Simulation summary

- hexagonal KMgCO₃F (space group No. 187): DFT-r2SCAN electron effective mass 0.53 m₀
- ZrSnSe4 (space group P-4m2): PET-OMat-S (machine-learned potential) heat of formation -0.65 eV per atom